DFT results

Q: What does r2SCAN+rVV10 give for ScIn3S6 (P3m1)?
A: The mean atomic volume is 23 Å3/atom.

Task: estimate the r²SCAN result for BaMgSn$_{2}$Se$_{6}$ (No. 12).
Answer: mean atomic volume 29 Å3/atom

Task: estimate the r²SCAN result for LaTiVN$_{4}$ (No. 33).
Answer: mean atomic volume 14 Å3/atom

Task: estimate the r2SCAN+rVV10 result for Ru$_{2}$Ag$_{3}$As$_{5}$ (No. 6).
Answer: mean atomic volume 17 Å3/atom